Computed values

Crystal	Case	Method	Remark	Initial-state ΔBE(Zn 1s) vs. the Zn mean in the defect-free film [eV]	Defect-induced initial-state shift in the Zn 1s binding energy of the same atom [eV]
am-InGaZnO₄	Zn atom (bonded to 5 O; 3.95 Å from the defect) at interstitial H (charge -1; as a hydroxyl; nearest metals Ga at 2.7 Å, In at 2.8 Å, In at 2.8 Å, Zn at 2.9 Å and In at 2.9 Å)	DFT-r2SCAN	not checked against measurements; a learned potential made the glass; it may ionize in a larger cell; metals trap two of the electrons, and in HSE06 such forms are almost never as stable as charge +1; without the cell's charged background, about 0.2 eV higher per unit of positive charge; with the core hole its sign may differ	0.20	-0.07